{"compound": "MnFe8", "space_group": "I4/mmm", "system": "neutral Fe vacancy", "method": "r2SCAN", "change in total supercell magnetisation on introducing a vacancy [Bohr magnetons]": -2.39}
{"compound": "monoclinic Pd8Ge2Te", "space_group": "C2/m", "system": "neutral tellurium-site vacancy (V_Te)", "method": "r2SCAN", "change in total supercell magnetisation on introducing a vacancy [Bohr magnetons]": 0.00}
{"compound": "monoclinic nickel manganese scandium oxide (NiMnSc2O6)", "space_group": "P21/c", "system": "neutral oxygen-site vacancy (V_O)", "method": "r²SCAN+U", "change in total supercell magnetisation on introducing a vacancy [Bohr magnetons]": 2}
{"compound": "monoclinic cesium mercury fluoride (Cs2HgF)", "space_group": "C2/m", "system": "neutral fluorine-site vacancy (V_F)", "method": "r²SCAN+rVV10", "change in total supercell magnetisation on introducing a vacancy [Bohr magnetons]": 0.00}
{"compound": "triclinic silver mercury oxide (AgHgO2)", "space_group": "P-1", "system": "neutral oxygen-site vacancy (V_O)", "method": "r2SCAN", "change in total supercell magnetisation on introducing a vacancy [Bohr magnetons]": 0.00}
{"compound": "BiSbSi2Te6", "space_group": "R3", "system": "neutral Sb vacancy", "method": "r²SCAN+rVV10", "change in total supercell magnetisation on introducing a vacancy [Bohr magnetons]": 0.00}
{"compound": "LiAlZrO4", "space_group": "Imma", "system": "neutral O vacancy", "method": "r2SCAN", "change in total supercell magnetisation on introducing a vacancy [Bohr magnetons]": 0.00}
{"compound": "orthorhombic BeGeN2", "space_group": "Pca21", "system": "neutral beryllium-site vacancy (V_Be)", "method": "r2SCAN", "change in total supercell magnetisation on introducing a vacancy [Bohr magnetons]": 2}